Calculations on monoclinic Cs₄F₅Rb (C2/m, monoclinic) with PET-MAD-S 1.6 (machine-learned potential) yield a bulk modulus B0 of 24 GPa.

Calculations on Fe2Pt3Pd3 (P4mm) with SevenNet-0 (machine-learned potential) yield a bulk modulus B0 of 188 GPa.

With PET-OMat-S (machine-learned potential), we obtain for trigonal AuInTe₂ (P3m1, trigonal) a bulk modulus B0 of 34 GPa.

Calculations on cubic Ba₄O₁₂Sn₃Ti (Im-3m, cubic) with MACE-MPA-0 (machine-learned potential) yield a bulk modulus B0 of 139 GPa.